Formula & Symmetry & Functional & Result \\
\hline
Sr2RhGe & P4/nmm & r2SCAN meta-GGA & formation energy -0.56 eV per atom \\
LiAl(CN2)2 & C2/m & r2SCAN+rVV10 & calculated band gap 3.80 eV \\